Simulation summary

* HfH2Se2 (P-1), neutral selenium vacancy, periodic cell with 35 atoms: vdW-DF-cx (remark: doubtful) net spin moment of the cell 0.261 μB, largest spin moment on one atom 0.037 μB
* Cs3MnI5 (I4/mcm), neutral cesium vacancy (11-fold site), periodic cell with 36 atoms: DFT-r2SCAN net spin moment of the cell 19 μB, largest spin moment on one atom 4.484 μB
* As2Se3 (C2/m), Re substituting for As (6-fold site), 1 in 12: r²SCAN+rVV10 net spin moment of the cell 2 μB
* ordered LiIn0.5Ga0.5S2 (I-4), lead-on-gallium substitution, on 1 of 4 sublattice sites: MS0 (remark: doubtful: the moment doesn't fit the electron count, so bands are partly filled on this k-mesh) net spin moment of the cell 0.776 μB, largest spin moment on one atom 0.109 μB
* wolframite-type indium orthovanadate, aluminum-on-vanadium substitution, on 1 of 4 sublattice sites: DFT-r2SCAN net spin moment of the cell 2 μB, largest spin moment on one atom 0.699 μB
* CrGaF4 (C2/c), silicon-on-gallium substitution, on 1 of 6 sublattice sites: r²SCAN+rVV10 net spin moment of the cell 19 μB, largest spin moment on one atom 3.227 μB
* Al6P3As2Sb (Cm), mercury-on-aluminum substitution (site 4 of 6), on 1 of 36 sublattice sites: r²SCAN+D3(BJ)-ATM (remark: doubtful: the moment doesn't fit the electron count, so bands are partly filled on this k-mesh) net spin moment of the cell 0.756 μB, largest spin moment on one atom 0.063 μB
* WMo3 (Fm-3m), Fe substituting for Mo (next to 4 Mo and 4 W), 16.7% Fe: DFT-r2SCAN (remark: doubtful: the moment doesn't fit the electron count, so bands are partly filled on this k-mesh) net spin moment of the cell 2.359 μB, largest spin moment on one atom 2.669 μB